Simulation summary

Formula, Symmetry, Case, Theory, Remark, Result
amorphous Al2O3 with 7.2 OH/nm², -, "reaction C3H7O* + H* → iPrOH at a full inhibitor layer of isopropanol (bound by iPrOH + OH* → C3H7O* + H2O; 3.6 per nm²), 1.11 nm² cell", HSE06-D3(BJ)//r2SCAN+rVV10, r2SCAN+rVV10 missed its lab check on layers' densities and losses; one patch of a glass that a learned potential made; the slab has a lower form, "E_a 0.82 eV; ΔE_r (products adsorbed on the surface) 0.35 eV; energy change of reaction, with the gaseous product released from the surface 1.22 eV; desorption energy of the gaseous by-product 0.87 eV"
amorphous SiO2 with 4.1 OH per nm², -, "surface Si atom (bonded to 3 O, and to O of the adsorbate; 3.4 Å below the adsorbate-free surface's top heavy atom) beside adsorbed atomic O, coverage 0.69 per nm²", r2SCAN on r2SCAN+rVV10 geometries, "one small patch, and a learned potential made the glass; the surface is metastable, as it has a lower form; a bond of the surface opens", "ground-state partial charge on Si from Bader analysis 3.22 e; final-state Bader charge of Si, including the core-hole charge 3.46 e"
amorphous Si3N4 with 4.3 NH2 and 4.3 NH per nm², -, "tricarbonyl(trimethylenemethane)ruthenium adsorbed on a full inhibitor layer of benzoic acid (bound by PhCOOH + NH2* → C7H5O2* + NH3; 4.3 per nm²), 1.16 nm² cell", r2SCAN+rVV10, not checked against measurements; one patch of a glass that a learned potential made; the slab has a lower form, "energy of molecular adsorption, with negative values meaning bound -0.49 eV"
one adsorbed Rh atom at a B-type step (triangular microfacet) of Rh(111) with an alternating Rh–Ag step edge, -, -, transition-state theory on RPBE with PBEsol's prefactor, "the same calculation in r2SCAN+rVV10 missed its lab check on barriers; the adatom is metastable, as it's lower once it enters or rearranges the surface; the added element's arrangement is assumed; the prefactor is assumed, and may be tenfold off", step-edge exchange rate per path for adatom descent at 25 °C 1.2e+06 s⁻¹; step-edge exchange rate per path for adatom descent at 100 °C 2.1e+07 s⁻¹; step-edge exchange rate per path for adatom descent at 250 °C 5.7e+08 s⁻¹; step-edge exchange rate per path for adatom descent at 400 °C 3.6e+09 s⁻¹
the reaction Ru(tmm)(CO)3* → Ru(CH2C(CH)CH2)(CO)3* + H* on Ru(0001) precovered with 10.1 O per nm², -, "1.59 nm² cell, tmm: trimethylenemethane", harmonic transition-state theory on r2SCAN+rVV10//rev-vdW-DF2, "the same calculation in rev-vdW-DF2 missed its lab check on clean surfaces' barriers; may be too fast, as any rise to the separated fragments isn't counted", log10 k_fwd (s⁻¹) at 200 °C 3.7; log10 k_fwd (s⁻¹) at 300 °C 5.3; log10 k_fwd (s⁻¹) at 400 °C 6.4; log10 of the unblocked reaction probability per gas-surface encounter at 300 °C (no blocking by the layer) 0.0
copper, Fm-3m, "substitutional Cl-P pair (both on Cu sites), 108-site supercell", RPBE on rescaled r2SCAN geometries, "the same calculation in r2SCAN missed its lab check on indium's pairs in Cu and Ag; the two sharing one site, which wasn't tried, may be lower", binding energy of the lowest-energy configuration found (positive = attractive) 0.185 eV
amorphous indium gallium zinc oxide with an atomic ratio of In:Ga:Zn = 5:1:3, -, "Zn atom (bonded to 4 O; 3.25 Å from the defect) at an O vacancy holding two H (charge +2; as one H on metal and a hydroxyl; the missing O was bonded to 2 In and 1 Zn; nearest metals In at 2.0 Å, In at 2.1 Å, Zn at 2.3 Å, In at 3.2 Å and Zn at 3.3 Å)", DFT (r2SCAN), "not checked against measurements; a learned potential made the glass; without the cell's charged background, about 0.2 eV higher per unit of positive charge; with the core hole its sign may differ", "Zn 1s binding energy shift in the initial-state approximation, relative to the Zn mean in the pristine film 0.14 eV; defect-induced initial-state shift in the Zn 1s binding energy of the same atom -0.05 eV"
2-atom platinum nucleus on the clean monoclinic HfO2(-111) surface, -, "lowest form found, unreacted with the surface", DFT (PBEsol), the same calculation in r2SCAN+rVV10 missed its lab check; a lower structure may have been missed, energy per atom relative to the bulk metal 2.44 eV